{"formula": "Sc₂Ag₂Ti₂Se₇S", "sg": "Cm", "xc": "r2SCAN", "density [g/cm³]": 5.006, "mean distance to the nearest neighbour [Å]": 2.552, "lattice constant a [Å]": 13.45, "lattice constant b [Å]": 7.577, "lattice constant c [Å]": 7.881, "β of the conventional cell [°]": 125.4}
{"formula": "Bi3Sb5O4S8", "sg": "Imm2", "xc": "r2SCAN+D3(BJ)", "density [g/cm³]": 6.326, "mean distance to the nearest neighbour [Å]": 2.419, "lattice constant a [Å]": 5.480, "lattice constant b [Å]": 5.490, "lattice constant c [Å]": 27.16, "mean distance from Bi to its 4 nearest neighbours [Å]": 2.508}
{"formula": "Sr4PoS3", "sg": "Pm-3m", "xc": "r2SCAN", "density [g/cm³]": 4.385, "mean distance to the nearest neighbour [Å]": 3.143, "lattice constant a [Å]": 6.285, "mean distance from Po to its 6 nearest neighbours [Å]": 3.143, "mean distance from S to its 6 nearest neighbours [Å]": 3.143}
{"formula": "Al₂Ga₃Sb₃Se₃", "sg": "Pmm2", "xc": "r2SCAN", "density [g/cm³]": 4.615, "mean distance to the nearest neighbour [Å]": 2.469, "lattice constant a [Å]": 4.182, "lattice constant b [Å]": 12.42, "lattice constant c [Å]": 5.997, "mean distance from Al to its 4 nearest neighbours [Å]": 2.586}
{"formula": "Yb2CoNi3Si4", "sg": "C222", "xc": "PBEsol", "density [g/cm³]": 8.049, "mean distance to the nearest neighbour [Å]": 2.404, "lattice constant a [Å]": 5.461, "lattice constant b [Å]": 9.624, "lattice constant c [Å]": 5.445, "mean distance from Ni to its 4 nearest neighbours [Å]": 2.271}
{"formula": "TaNbTe₈", "sg": "P422", "xc": "r2SCAN", "density [g/cm³]": 7.098, "mean distance to the nearest neighbour [Å]": 2.893, "lattice constant a [Å]": 6.612, "lattice constant c [Å]": 6.928, "mean distance from Ta to its 8 nearest neighbours [Å]": 2.893, "mean distance from Nb to its 8 nearest neighbours [Å]": 2.897}
{"formula": "InGa₅TeSeS₄", "sg": "Cm", "xc": "r2SCAN+D3(BJ)", "density [g/cm³]": 4.510, "mean distance to the nearest neighbour [Å]": 2.381, "lattice constant a [Å]": 16.39, "lattice constant b [Å]": 3.745, "lattice constant c [Å]": 11.86, "β of the conventional cell [°]": 126.2}
{"formula": "SnGe₃S₄Se₂Te₂", "sg": "Cm", "xc": "r2SCAN+D3(BJ)", "density [g/cm³]": 4.920, "mean distance to the nearest neighbour [Å]": 2.406, "lattice constant a [Å]": 12.41, "lattice constant b [Å]": 6.874, "lattice constant c [Å]": 9.179, "β of the conventional cell [°]": 130.8}
{"formula": "CdBeHg₂Te₄", "sg": "I4̄2m", "xc": "r2SCAN", "density [g/cm³]": 6.768, "mean distance to the nearest neighbour [Å]": 2.610, "lattice constant a [Å]": 6.354, "lattice constant c [Å]": 12.55, "mean distance from Hg to its 4 nearest neighbours [Å]": 2.835, "mean distance from Be to its 4 nearest neighbours [Å]": 2.471}
{"formula": "NbTe₂Se", "sg": "Pm", "xc": "r2SCAN+D3(BJ)", "density [g/cm³]": 6.926, "mean distance to the nearest neighbour [Å]": 2.738, "lattice constant a [Å]": 5.924, "lattice constant b [Å]": 3.568, "lattice constant c [Å]": 9.834, "β of the conventional cell [°]": 99.90}
{"formula": "Mn₃CuIn₄", "sg": "I4/mmm", "xc": "PBEsol", "remark": "not the ground state", "density [g/cm³]": 8.648, "mean distance to the nearest neighbour [Å]": 2.812, "lattice constant a [Å]": 5.946, "lattice constant c [Å]": 7.468, "mean distance from Mn to its 12 nearest neighbours [Å]": 2.865, "mean distance from Cu to its 12 nearest neighbours [Å]": 2.865}
{"formula": "Zr₄IrRhCo₂", "sg": "Amm2", "xc": "r2SCAN", "density [g/cm³]": 9.336, "mean distance to the nearest neighbour [Å]": 2.708, "lattice constant a [Å]": 4.259, "lattice constant b [Å]": 3.324, "lattice constant c [Å]": 19.55, "mean distance from Ir to its 11 nearest neighbours [Å]": 2.902}